Simulation summary

r²SCAN gives a Cu2LuSi2(1 0 3) slab [I4/mmm] (top layer Cu, then Si) a surface energy σ of 1.4 J/m².
r2SCAN with HSE06 band edges predicts that Se_Si in Ag2Se3Si [P2_1/c] (remark: further charges may be stable) has a ZPL energy for hole capture by the -1 charge state of 0.99 eV, a relaxation energy E_rel (hole capture, initial charge -1) of 0.38 eV, an avg. phonon energy (h⁺ capture at q = -1) of 13 meV, a Huang–Rhys factor S (lower bound, hole capture, q = -1) of 29.4, a classical activation barrier to radiationless hole capture at a centre of charge -1 of 0.25 eV and a free-to-bound emission peak (radiative hole capture, initial q = -1) of 0.62 eV.
r2SCAN+rVV10 gives the (001) surface of Ba2P7Cl [P21/m] (ending in P over P and Ba) a surface energy σ of 0.4 J/m².
r2SCAN+rVV10 predicts that Ba2CuSr [Cmcm] has a center-to-center distance between adjacent layers in the bulk of 7.17 Å and a shortest interatomic distance between layers of 4.35 Å.